DFT-r2SCAN gives hexagonal Pb2YbF6 (P-62m) a mean atomic volume of 14.4 Å3/atom. DFT-r2SCAN predicts that monoclinic KLuGeS4 (P21) has a net magnetic moment μ of 0.00 μB per atom. DFT-r2SCAN predicts that monoclinic KTlO (C2/m) has a ρ_calc of 6.12 g/cc, a signed distance to the hull of all other phases (positive above) of -107 meV/atom and a crystal binding energy relative to isolated atoms of 3.03 eV atom⁻¹. DFT-PBE gives rhombohedral YUO4 (R-3m) a formation energy of -3.45 eV atom⁻¹. DFT-r2SCAN predicts that orthorhombic MgS2 (Pbca) has a formation energy of -1.09 eV atom⁻¹. r²SCAN+rVV10 predicts that orthorhombic Cs2Na2ZrTe4 (C222) has a ρ_calc of 3.95 g/cc, a signed distance to the hull of all other phases (positive above) of 32 meV/atom and a crystal binding energy relative to isolated atoms of 3.39 eV atom⁻¹. DFT-r2SCAN predicts that tetragonal Na2SrTa2O7 (I4mm) has a net magnetic moment μ of 0.00 μB per atom. r²SCAN+U gives tetragonal K2CoPdF6 (P4/m) a net magnetic moment μ of 0.00 μB per atom. DFT-HSE06 predicts that zinc-blende MnS has a calculated E_gap of 3.36 eV. r²SCAN+rVV10 gives orthorhombic KBi2Cl7 (Cmmm) a formation energy of -1.40 eV atom⁻¹. r²SCAN+rVV10 predicts that monoclinic Rb2SiSeS2 (C2/m) has a ρ_calc of 3.14 g/cc, a signed distance to the hull of all other phases (positive above) of -1 meV/atom and a crystal binding energy relative to isolated atoms of 3.82 eV atom⁻¹. r²SCAN+U gives tetragonal LiCrTcO4 (P4122) a calculated smallest direct gap of 2.14 eV.